Relaxed structures from a DFT study of these cases:
- bulk polar (Pca21) Hf0.5Zr0.5O2; ordered alloy, stress-free
- bulk rock-salt TiN; stress-free
- a shorted capacitor of polar (Pca21) Hf0.5Zr0.5O2 (001) between Ti-ended TiN(111) electrodes; 8 cation planes thick, ordered alloy, rock-salt TiN strained to fit the film, abrupt single-domain model

They can include metastable forms, forms that only their symmetry keeps from distorting, and reference structures, such as a clean host or a free molecule. Many lattices were held, and may come from another functional. Learned potentials proposed many of the starting structures, and made any amorphous part.

A periodic stack of film and electrode (1 H, 24 Hf, 30 N, 96 O, 40 Ti and 24 Zr atoms), relaxed in r2SCAN+rVV10 with its third lattice vector free:
215
Lattice="5.2453 0 0 0.0046 15.1053 0 0.8403 -7.6569 29.9454" pbc="T T T"
Zr 2.662 12.47 0.009
O 0.876 1.396 0.728
O 3.53 5.89 0.717
O 0.931 11.411 0.734
O 3.511 0.801 0.842
O 0.921 6.449 0.789
O 3.587 10.92 0.859
O 4.116 3.43 1.016
O 1.475 3.833 1.06
O 4.143 8.469 1.13
O 1.517 13.853 1.056
O 1.502 8.848 1.211
O 4.182 13.549 1.166
Zr 2.81 -0.219 2.437
Hf 0.197 2.431 2.353
Zr 2.818 4.853 2.355
Hf 0.224 12.438 2.372
Hf 0.258 7.494 2.456
Zr 2.863 9.824 2.489
O 1.915 1.43 3.206
O 4.594 5.841 3.211
O 1.976 11.499 3.22
O 4.556 0.841 3.311
O 1.952 6.453 3.272
O 4.624 10.846 3.282
O 3.856 3.478 3.623
O 1.205 3.768 3.671
O 3.909 8.462 3.727
O 3.833 13.502 3.712
O 1.181 13.826 3.663
O 1.265 8.832 3.763
Hf 5.044 -0.398 4.936
Zr 2.567 2.471 4.896
Hf 5.159 4.842 4.931
Zr 2.519 7.484 5.022
Hf 5.133 9.818 5.02
Zr 2.461 12.482 5.001
H 5.227 2.018 5.268
O 3.324 0.739 5.701
O 0.654 1.442 5.669
O 3.401 5.764 5.707
O 3.356 10.79 5.713
O 0.78 6.452 5.791
O 0.73 11.514 5.771
O 1.376 -1.175 6.236
O 4.179 3.389 6.175
O 1.5 3.749 6.231
O 4.092 8.449 6.284
O 1.446 8.847 6.292
O 4.023 13.45 6.275
Zr 2.828 -0.222 7.533
Zr 2.835 4.83 7.498
Hf 5.458 2.516 7.615
Hf 0.233 7.512 7.554
Zr 2.841 9.86 7.551
Hf 0.218 12.543 7.558
O 4.578 0.794 8.248
O 1.95 1.493 8.196
O 1.982 11.576 8.237
O 4.6 5.824 8.258
O 1.983 6.516 8.264
O 4.605 10.851 8.271
O 3.898 3.455 8.748
O 3.91 -1.58 8.813
O 1.263 -1.181 8.798
O 1.265 3.871 8.789
O 3.917 8.489 8.819
O 1.272 8.88 8.826
Zr 2.498 -2.545 10.094
Hf 5.101 -0.228 10.079
Zr 2.513 2.443 10.069
Hf 5.134 4.849 10.052
Zr 2.52 7.524 10.089
Hf 5.129 9.846 10.083
O 0.71 1.5 10.708
O 3.384 0.781 10.806
O 3.396 5.83 10.776
O 0.769 6.505 10.835
O 3.385 10.841 10.787
O 0.752 11.541 10.769
O 1.405 -1.181 11.333
O 4.076 3.474 11.256
O 1.436 3.853 11.302
O 4.05 -1.58 11.366
O 4.099 8.482 11.365
O 1.452 8.884 11.365
Hf 5.442 2.509 12.536
Hf 5.458 -2.57 12.586
Zr 2.839 4.833 12.575
Hf 5.51 7.536 12.633
Zr 2.878 9.864 12.628
Zr 2.804 -0.248 12.716
O 1.914 1.528 13.135
O 1.983 11.562 13.317
O 4.608 5.855 13.361
O 1.975 6.51 13.394
O 4.638 10.813 13.354
O 4.513 0.908 13.478
O 3.942 3.474 13.744
O 1.172 -1.19 13.837
O 1.314 3.822 13.834
O 3.969 -1.716 13.885
O 3.993 8.45 13.916
O 1.367 8.909 13.919
Zr 2.561 2.276 14.979
Zr 2.424 -2.443 15.121
Hf 5.173 4.771 15.07
Hf 4.821 -0.234 15.174
Zr 2.522 7.532 15.209
Hf 5.126 9.805 15.161
O 3.811 -3.928 16.024
O 0.978 1.16 15.964
O 1.165 -3.907 16.078
O 3.877 3.635 16.143
O 1.242 6.08 16.084
O 3.88 6.159 16.106
O 0.973 -1.434 16.327
O 1.275 3.554 16.348
O 3.879 8.666 16.433
O 3.74 1.176 16.462
O 1.204 8.663 16.455
O 3.698 -1.461 16.58
Zr 2.223 -0.041 17.252
Hf 5.099 -2.877 17.432
Zr 2.569 4.881 17.446
Hf 5.209 7.236 17.399
Hf 5.11 2.543 17.45
Zr 2.564 9.98 17.558
O 0.768 -4.467 18.675
O 3.418 -3.221 18.689
O 0.853 1.187 18.686
O 3.393 2.869 18.677
O 0.737 -1.643 18.86
O 3.328 -0.142 18.954
Ti 4.234 4.416 19.932
Ti 4.254 -4.68 20.012
Ti 1.69 2.902 19.99
Ti 1.589 5.97 19.979
Ti 1.641 -3.152 20.085
Ti 4.206 -1.651 20.125
Ti 4.197 1.375 20.085
Ti 4.186 7.437 20.06
Ti 1.542 9.004 20.052
Ti 1.566 -0.143 20.152
N 5.129 2.893 21.119
N 2.487 4.419 21.119
N 5.094 5.932 21.087
N 2.431 7.463 21.101
N 2.483 -4.653 21.192
N 5.111 -3.146 21.186
N 2.463 -1.639 21.234
N 5.07 -0.135 21.222
N 2.473 1.386 21.187
N 5.063 8.947 21.165
Ti 3.357 2.912 22.326
Ti 0.708 4.419 22.281
Ti 3.342 5.922 22.286
Ti 0.724 7.433 22.325
Ti 3.326 8.945 22.343
Ti 0.694 -4.643 22.379
Ti 3.353 -3.144 22.395
Ti 0.739 -1.636 22.414
Ti 3.363 -0.121 22.392
Ti 0.743 1.39 22.365
N 4.232 4.417 23.536
N 1.591 5.929 23.546
N 4.216 -4.653 23.614
N 1.601 -3.148 23.627
N 4.224 -1.636 23.633
N 1.597 -0.115 23.634
N 4.227 1.392 23.597
N 1.613 2.901 23.564
N 4.205 7.442 23.568
N 1.586 8.952 23.586
Ti 5.098 -6.16 24.823
Ti 2.489 1.382 24.848
Ti 5.092 2.893 24.813
Ti 2.469 4.438 24.758
Ti 5.066 5.933 24.772
Ti 2.462 7.437 24.807
Ti 2.48 -4.652 24.851
Ti 5.089 -3.146 24.884
Ti 2.475 -1.623 24.88
Ti 5.099 -0.116 24.884
N 0.761 4.42 25.937
N 3.319 -6.162 26.025
N 0.749 -4.647 26.044
N 3.374 2.915 25.967
N 3.334 5.919 25.955
N 5.932 7.444 26.01
N 3.365 -3.16 26.097
N 5.96 -1.616 26.077
N 3.346 -0.115 26.059
N 5.962 1.389 26.057
Ti 4.269 4.417 27.022
Ti 1.62 -3.119 27.141
Ti 1.647 2.914 27.063
Ti 1.6 5.94 27.057
Ti 4.13 7.422 27.122
Ti 1.532 -6.142 27.171
Ti 4.261 -4.707 27.151
Ti 4.225 -1.641 27.181
Ti 1.621 -0.112 27.216
Ti 4.174 1.412 27.216
O 2.543 4.451 28.221
O 5.156 3.031 28.276
O 5.075 -6.324 28.427
O 2.313 7.375 28.402
O 2.34 1.482 28.513
O 4.973 5.928 28.452
Zr 3.428 -5.252 29.833
Zr 3.408 -0.184 29.847
Hf 5.957 7.322 29.812
Hf 6.043 -2.758 29.895
Hf 6.048 2.125 29.892
